Calculated properties

Q: What does LAK on r2SCAN geometries give for an O atom (bonded to 1 In, 2 Ga and 2 Zn; 3.25 Å from the defect) at interstitial H (charge +1; as a hydroxyl; nearest metals Zn at 2.3 Å, In at 2.5 Å, Zn at 2.6 Å, Ga at 2.6 Å and Zn at 2.8 Å) in amorphous form of InGaZnO₄ (remark: such values missed their lab check; a learned potential made the glass)?
A: The ¹⁷O QCC (C_Q) is 2.20 MHz.